Relaxed structures from a DFT study of the gas-phase protolysis MnCp2 + HCOOH → Mn(HCOO)Cp + CpH

They can include metastable forms and fragments. Learned potentials proposed many of the starting structures.

A free molecule (6 C, 6 H, 1 Mn and 2 O atoms, sextet), relaxed in ωB97X-D3(BJ):
15
pbc="F F F"
Mn -0.021 0.658 -0.26
C -0.391 -1.646 -0.571
H -0.787 -2.047 -1.506
C -1.16 -1.243 0.559
H -2.248 -1.265 0.636
C -0.26 -0.812 1.571
H -0.535 -0.452 2.563
C 1.068 -0.954 1.069
H 1.987 -0.727 1.613
C 0.986 -1.479 -0.25
H 1.83 -1.712 -0.901
O -1.05 2.536 -0.395
C -0.118 2.95 -1.142
H -0.161 3.983 -1.541
O 0.862 2.211 -1.445

The products' complex (11 C, 12 H, 1 Mn and 2 O atoms, sextet), relaxed in ωB97X-D3(BJ):
26
pbc="F F F"
Mn 0.674 -0.303 0.307
C -0.436 -2.01 1.601
H -1.506 -1.961 1.811
C 0.169 -2.642 0.476
H -0.354 -3.166 -0.326
C 1.58 -2.507 0.604
H 2.326 -2.891 -0.093
C 1.847 -1.79 1.803
H 2.832 -1.517 2.182
C 0.602 -1.479 2.417
H 0.469 -0.942 3.357
C -1.244 2.45 -0.319
H -1.042 3.341 0.278
C -1.574 1.128 0.245
H -1.719 0.922 1.31
C -1.719 0.233 -0.769
H -2.025 -0.811 -0.672
C -1.508 0.939 -2.081
H -2.415 0.877 -2.712
C -1.205 2.35 -1.664
H -0.968 3.152 -2.366
O 1.747 1.582 0.546
C 1.989 1.553 -0.69
H 2.576 2.377 -1.146
O 1.583 0.612 -1.433
H -0.679 0.503 -2.664
